DFT results

ωB97X-D3(BJ) gives the gas-phase abstraction Rh(EtCp)(chd) + H → Rh(cyclo[CH2CHCHCHCHCH])(EtCp) + H2 (chd: 1,3-cyclohexadiene) an activation entropy at 298 K and 1 bar (from separated reactants, doublet path) of -97.6 J/(mol K) and a zero-point contribution to the activation enthalpy (from separated reactants, doublet path) of -6.6 kJ/mol. ωB97X-D3(BJ) gives the gas-phase oxidative addition Ru(C2H5)Cp(CO) + HBr → RuH(C2H5)CpBr(CO) an activation entropy at 298 K and 1 bar (from separated reactants, singlet path) of -129.8 J/(mol K) and a zero-point contribution to the activation enthalpy (from separated reactants, singlet path) of 4.4 kJ/mol. ωB97X-D3(BJ) predicts that the homogeneous gas reaction MoOCl3 + SiH2Cl2 → Mo(SiH2ClO)Cl4 (addition route) has an activation entropy at 298 K and 1 bar (from separated reactants, doublet path) of -190.3 J/(mol K) and a zero-point contribution to the activation enthalpy (from separated reactants, doublet path) of 4.1 kJ/mol. ωB97X-D3(BJ) predicts that the ligand-exchange pathway from NbF5 + BBr3 to NbBrF4 + BBr2F in the gas phase has an activation entropy at 298 K and 1 bar (from separated reactants, singlet path) of -166.8 J/(mol K) and a zero-point contribution to the activation enthalpy (from separated reactants, singlet path) of 0.7 kJ/mol. ωB97X-D3(BJ) gives the gas-phase protolysis MoCp2Cl2 + N2H4 → Mo(NH2NH)CpCl2 + CpH an activation entropy at 298 K and 1 bar (from separated reactants, singlet path) of -197.8 J/(mol K) and a zero-point contribution to the activation enthalpy (from separated reactants, singlet path) of -7.0 kJ/mol. ωB97X-D3(BJ) gives the homogeneous gas reaction OsO4 + HBr → OsO3(OH)Br (addition route) an activation entropy at 298 K and 1 bar (from separated reactants, singlet path) of -128.3 J/(mol K) and a zero-point contribution to the activation enthalpy (from separated reactants, singlet path) of 0.3 kJ/mol. ωB97X-D3(BJ) gives SiCl4 + PH3 → PH2SiCl3 + HCl (gas-phase protonolysis) an activation entropy at 298 K and 1 bar (from separated reactants, singlet path) of -126.9 J/(mol K) and a zero-point contribution to the activation enthalpy (from separated reactants, singlet path) of 1.9 kJ/mol. ωB97X-D3(BJ) gives the gas-phase ligand exchange Cp2WH2 + SiCl4 → Cp2W(H)Cl + SiHCl3 an activation entropy at 298 K and 1 bar (from separated reactants, singlet path) of -167.5 J/(mol K) and a zero-point contribution to the activation enthalpy (from separated reactants, singlet path) of 3.0 kJ/mol. ωB97X-D3(BJ) gives Pt(CH3)(NH2)(CO)2 + NH3 → Pt(NH2)2(CO)2 + CH4 (gas-phase protonolysis) an activation entropy at 298 K and 1 bar (from separated reactants, singlet path) of -147.1 J/(mol K) and a zero-point contribution to the activation enthalpy (from separated reactants, singlet path) of -8.6 kJ/mol. PBE0-D3(BJ) predicts that the gas-phase reaction Sc(OMe)3 → ScH(OMe)2 + HCHO (remark: not checked against measurements; the saddle lies below the separated products) has an activation entropy at 298 K and 1 bar (one step) of 3 J/(mol K).